Computed values

formula	case	theory	remark	initial-state contribution to the O 1s binding energy shift from the average over O atoms in the defect-free film [eV]	initial-state oxygen 1s core-electron binding energy minus that of the same atom without the defect [eV]
amorphous InGaZnO_x (In/Ga/Zn molar ratio 2/3/1)	O atom (bonded to 1 In, 1 Ga and 1 Zn; 2.83 Å from the defect) at interstitial H (charge -1; as H on metal; nearest metals Ga at 1.7 Å, Zn at 1.7 Å, Ga at 2.5 Å, In at 3.5 Å and In at 3.6 Å)	r2SCAN	not checked against measurements; a learned potential made the glass; usually not the lowest form at this charge; includes a lasting rearrangement of the glass; without the cell's charged background, about 0.2 eV higher per unit of positive charge; with the core hole its sign may differ	-0.04	0.05